Calculated properties

yttrium-doped wurtzite Al0.75Sc0.25N (8.33% of cation sites), (0001) film at -1% biaxial strain, one quasi-random Al32Sc12Y4N48 cell by PBEsol (remark: the same calculation in r2SCAN+rVV10 missed its lab check) -> thickness-mode electromechanical coupling coefficient kt² 16.0 %
wz-AlN:Mg,Zr with 8.33% Mg and 8.33% Zr as percentages of all cation sites, (0001) film at +2% biaxial strain, one quasi-random Al40Mg4Zr4N48 cell by PBEsol (remark: the same calculation in r2SCAN+rVV10 missed its lab check) -> thickness-mode electromechanical coupling coefficient kt² 21.1 %
wz-GaN:Ca,Si with 4.17% Ca and 4.17% Si as percentages of all cation sites, stress-free, one quasi-random Ga44Ca2Si2N48 cell by HSE06 (remark: not checked against measurements) -> thickness-mode electromechanical coupling coefficient kt² 1.8 %
lanthanum-doped wurtzite Al0.75Sc0.25N (16.7% of cation sites), (0001) film at -2% biaxial strain, one quasi-random Al28Sc12La8N48 cell by LDA (remark: the same calculation in r2SCAN+rVV10 missed its lab check) -> thickness-mode electromechanical coupling coefficient kt² 7.1 %
lanthanum-doped wurtzite GaN (16.7% of cation sites), (0001) film at +1% biaxial strain, one quasi-random Ga40La8N48 cell by PBEsol (remark: not checked against measurements) -> thickness-mode electromechanical coupling coefficient kt² 3.3 %
lanthanum-doped wurtzite Al0.83Sc0.17N (8.33% of cation sites), stress-free, one quasi-random Al36Sc8La4N48 cell by HSE06 (remark: the same calculation in r2SCAN+rVV10 missed its lab check) -> thickness-mode electromechanical coupling coefficient kt² 12.7 %
lanthanum-doped wurtzite AlN (33.3% of cation sites), (0001) film at -1% biaxial strain, one quasi-random Al32La16N48 cell by r2SCAN+rVV10 (remark: this method missed its lab check) -> thickness-mode electromechanical coupling coefficient kt² 2.5 %
wz-AlN:Zn,Ti with 4.17% Zn and 4.17% Ti as percentages of all cation sites, stress-free, one quasi-random Al44Zn2Ti2N48 cell by r2SCAN (remark: the same calculation in r2SCAN+rVV10 missed its lab check) -> thickness-mode electromechanical coupling coefficient kt² 6.6 %
B4 Al0.75Sc0.25N with 2.08% cation deficiency and 2.08% nitrogen deficiency in the form of charge-compensating vacancies, stress-free, one quasi-random Al35Sc12N47 cell by r2SCAN+rVV10 (remark: this method missed its lab check) -> thickness-mode electromechanical coupling coefficient kt² 20.0 %
wz-AlN:Zn,Hf with 8.33% Zn and 8.33% Hf as percentages of all cation sites, (0001) film at -2% biaxial strain, one quasi-random Al40Zn4Hf4N48 cell by r2SCAN+rVV10 (remark: this method missed its lab check) -> thickness-mode electromechanical coupling coefficient kt² 5.2 %
indium-doped wurtzite Al0.83Sc0.17N (4.17% of cation sites), stress-free, one quasi-random Al38Sc8In2N48 cell by r2SCAN (remark: the same calculation in r2SCAN+rVV10 missed its lab check) -> thickness-mode electromechanical coupling coefficient kt² 10.2 %
hexagonal wurtzite AlN with a cation-site Zn fraction of 2.08% and an anion-site O fraction of 2.08%, stress-free, one quasi-random Al47ZnN47O cell by r2SCAN+rVV10 (remark: this method missed its lab check) -> thickness-mode electromechanical coupling coefficient kt² 6.8 %
wz-AlN:Ca,Zr with 16.7% Ca and 16.7% Zr as percentages of all cation sites, (0001) film at -2% biaxial strain, one quasi-random Al32Ca8Zr8N48 cell by PBEsol (remark: the same calculation in r2SCAN+rVV10 missed its lab check) -> thickness-mode electromechanical coupling coefficient kt² 6.8 %
w-GaN with 18.8% Ti and 6.25% compensating vacancies on the cation sublattice, stress-free, one quasi-random Ga36Ti9N48 cell by LDA (remark: not checked against measurements) -> thickness-mode electromechanical coupling coefficient kt² 3.5 %
yttrium-doped wurtzite Al0.67Sc0.33N (8.33% of cation sites), stress-free, one quasi-random Al28Sc16Y4N48 cell by HSE06 (remark: the same calculation in r2SCAN+rVV10 missed its lab check) -> thickness-mode electromechanical coupling coefficient kt² 22.6 %
yttrium-doped wurtzite AlN (50% of cation sites), stress-free, one quasi-random Al24Y24N48 cell by LDA (remark: the same calculation in r2SCAN+rVV10 missed its lab check) -> thickness-mode electromechanical coupling coefficient kt² 24.5 %
wz-GaN:Ca,Ti with 12.5% Ca and 12.5% Ti as percentages of all cation sites, stress-free, one quasi-random Ga36Ca6Ti6N48 cell by r2SCAN+rVV10 (remark: not checked against measurements) -> thickness-mode electromechanical coupling coefficient kt² 4.1 %
wurtzite AlN with Ca on 8.33% of the cation sites and Si on 8.33% of the cation sites, stress-free, one quasi-random Al40Ca4Si4N48 cell by HSE06 (remark: the same calculation in r2SCAN+rVV10 missed its lab check) -> thickness-mode electromechanical coupling coefficient kt² 7.3 %
gadolinium-doped wurtzite Al0.67Sc0.33N (12.5% of cation sites), stress-free, one quasi-random Al26Sc16Gd6N48 cell by HSE06 (remark: the same calculation in r2SCAN+rVV10 missed its lab check) -> thickness-mode electromechanical coupling coefficient kt² 21.6 %
wurtzite-type AlN with boron on 25% of the cation sites, segregated to every second (0001) plane, stress-free, Al36B12N48 cell by PBEsol (remark: the same calculation in r2SCAN+rVV10 missed its lab check) -> thickness-mode electromechanical coupling coefficient kt² 6.6 %
wz-AlN:Mg,Ta with 8.33% Mg and 4.17% Ta as percentages of all cation sites, stress-free, one quasi-random Al42Mg4Ta2N48 cell by r2SCAN (remark: the same calculation in r2SCAN+rVV10 missed its lab check) -> thickness-mode electromechanical coupling coefficient kt² 8.8 %
indium-doped wurtzite GaN (8.33% of cation sites), (0001) film at +3% biaxial strain, one quasi-random Ga44In4N48 cell by PBEsol (remark: not checked against measurements) -> thickness-mode electromechanical coupling coefficient kt² 4.0 %
wz-AlN:Li,Ti with 2.08% Li and 4.17% Ti as percentages of all cation sites, stress-free, one quasi-random Al45Ti2LiN48 cell by r2SCAN (remark: the same calculation in r2SCAN+rVV10 missed its lab check) -> thickness-mode electromechanical coupling coefficient kt² 7.5 %
wz-AlN:Ga,Lu with 4.17% Ga and 4.17% Lu as percentages of all cation sites, stress-free, one quasi-random Al44Ga2Lu2N48 cell by PBEsol (remark: the same calculation in r2SCAN+rVV10 missed its lab check) -> thickness-mode electromechanical coupling coefficient kt² 7.9 %